Simulation summary

amorphous InGaZnO4, O atom (bonded to 1 In and 2 Ga; 3.14 Å from the defect) at an O vacancy (charge +2; the missing O was bonded to 1 In, 1 Ga and 1 Zn; nearest metals Zn at 2.0 Å, Ga at 2.3 Å, In at 2.5 Å, Ga at 3.1 Å and Ga at 3.3 Å) by r2SCAN (remark: not checked against measurements; a learned potential made the glass; without the cell's charged background, about 0.2 eV higher per unit of positive charge; with the core hole its sign may differ) -> O 1s XPS binding energy shift (initial-state approximation) referenced to the mean of all O sites in the defect-free film 0.58 eV, initial-state contribution to the O 1s binding energy shift, referenced to the same atom with no defect present 0.43 eV
amorphous mixed oxide of indium, gallium and zinc in the atomic proportions 3:1:1, O atom (bonded to 2 In and 1 Zn; 3.41 Å from the defect) at interstitial H (charge +1; as a hydroxyl; nearest metals Ga at 2.5 Å, Zn at 2.6 Å, In at 2.7 Å, In at 2.9 Å and In at 3.1 Å) by r2SCAN (remark: not checked against measurements; a learned potential made the glass; without the cell's charged background, about 0.2 eV higher per unit of positive charge; with the core hole its sign may differ) -> O 1s XPS binding energy shift (initial-state approximation) referenced to the mean of all O sites in the defect-free film -0.33 eV, initial-state contribution to the O 1s binding energy shift, referenced to the same atom with no defect present 0.04 eV